Σ5(310) grain boundary in Co, second form, with H in hole 1 and Si in hole 2 and Si in hole 3 and F for its roomy atom by PET-OMATPES (a learned potential) → segregation energy per defect -0.894 eV, boundary energy -1.16 J/m², excess volume 2.40 Å
Mo Σ3(112) with O_i at GB site 3 and O_Mo at the roomy GB site (2× cell) by PET-MAD (a learned potential) → segregation energy per defect -1.48 eV, boundary energy -1.36 J/m², excess volume 0.754 Å
(10-13) grain boundary in Ru with interstitial C at site 1 and substitutional C at the tight site by PET-MAD (a learned potential) → segregation energy per defect 0.0544 eV, excess volume 0.811 Å
Σ5 twist (100) grain boundary in Cu with S in hole 1 and S for its tight atom by PET-MAD (a learned potential, grain ang: 16, relaxed ang: 12) → segregation energy per defect -0.248 eV, boundary energy 0.578 J/m², excess volume 1.02 Å
Ru (11-24) grain boundary with interstitial S at sites 1 and 2 and substitutional S at the tight site by r2SCAN (our DFT code, on a learned potential's structure, coarse mesh) → segregation energy per defect -1.97 eV, boundary energy -0.908 J/m²
Σ11(332) grain boundary in Mo with S in hole 3 and O for its roomy atom and C for its tight atom by PET-MAD (a learned potential) → segregation energy per defect -1.43 eV, excess volume 1.60 Å
Rh Σ27(115) GB with H and F interstitials at sites 1 and 2 respectively and another F substituting for Rh at the expanded site by DFT-r2SCAN → segregation energy per defect -1.88 eV, boundary energy -3.41 J/m², excess volume 1.58 Å, specific resistance 0.7079 fΩ m²
Σ9(114) grain boundary in Mo with C in hole 1 and C in hole 2 and S for its tight atom by PET-MAD (a learned potential) → segregation energy per defect -1.79 eV, excess volume 1.19 Å
a (10-14) grain boundary in Ru, second form, with its tight atom taken out, in a 2-fold cell by PET-MAD (a learned potential) → segregation energy per defect -1.35 eV, boundary energy 1.85 J/m², excess volume 0.288 Å
Σ9(221) grain boundary in Rh with F for its roomy atom and Cl for its tight atom by PET-MAD (a learned potential) → segregation energy per defect -1.86 eV, boundary energy -1.62 J/m², excess volume 1.53 Å
Si-doped Rh Σ11(113) GB (tight substitutional site) by PET-MAD (a learned potential) → segregation energy per defect -0.295 eV, boundary energy 0.0336 J/m², excess volume 1.13 Å
Σ9(114) boundary in copper with one carbon atom in each of interstices 1 and 2 by LDA (VASP, on a learned potential's structure) → segregation energy per defect -0.257 eV, boundary energy 0.501 J/m²
(10-14) grain boundary in Ru with O in hole 1 and its roomy atom taken out and O for its tight atom by PET-MAD (a learned potential) → segregation energy per defect -1.34 eV, boundary energy 0.527 J/m², excess volume 1.03 Å
Σ7 twist (111) grain boundary in Rh with H in hole 1 and S in hole 3 and H for its roomy atom and P for its tight atom by PET-MAD (a learned potential) → segregation energy per defect -0.808 eV, excess volume 0.780 Å
a Σ19(116) grain boundary in Mo, second form, with its roomy atom taken out, in a 2-fold cell by PET-MAD (a learned potential, grain ang: 18, relaxed ang: 13) → segregation energy per defect -0.441 eV, boundary energy 2.63 J/m², excess volume 0.256 Å
a (10-11) grain boundary in Ru with B in hole 3 by PET-MAD (a learned potential) → segregation energy per defect -1.12 eV, excess volume 0.501 Å
a Σ5(210) grain boundary in Cu with C in hole 2 and S for its roomy atom by r2SCAN (our DFT code, on a learned potential's structure, mesh ang: 32) → segregation energy per defect -0.383 eV, boundary energy 0.146 J/m²
Σ = 13 (134) boundary in copper modeled in a cell enlarged 2-fold with an atom missing from the crowded site by PET-MAD (a learned potential) → segregation energy per defect -1.09 eV, boundary energy 0.938 J/m², excess volume 0.282 Å
Σ11(113) grain boundary in Ir with H in hole 1 and H in hole 2 and Si for its roomy atom and Si for its tight atom, in a 2-fold cell by LDA (Quantum ESPRESSO, on a learned potential's structure) → segregation energy per defect -0.398 eV, boundary energy -0.4 J/m²
a Σ11(113) grain boundary in Cu with Cl for its tight atom, in a 2-fold cell by PET-MAD (a learned potential) → segregation energy per defect -0.0148 eV, boundary energy 0.336 J/m², excess volume 1.03 Å
a (11-24) grain boundary in Ru with C in hole 1 and S for its tight atom by PET-MAD (a learned potential) → segregation energy per defect -0.682 eV, excess volume 0.803 Å
Σ17(530) grain boundary in W with Cl in hole 1 and Cl in hole 3 and its tight atom taken out by PET-MAD (a learned potential) → segregation energy per defect -3.60 eV, boundary energy -1.70 J/m², excess volume 1.78 Å
a Σ3(112) grain boundary in W with Si for its tight atom, in a 2-fold cell by PET-MAD (a learned potential) → segregation energy per defect -0.572 eV, boundary energy 0.364 J/m², excess volume 0.590 Å
Σ5(310) cobalt grain boundary with co-segregated interstitial boron (site 1) and interstitial sulfur (site 2) by PET-OMATPES (a learned potential) → segregation energy per defect -1.72 eV, boundary energy -1.37 J/m², excess volume 1.04 Å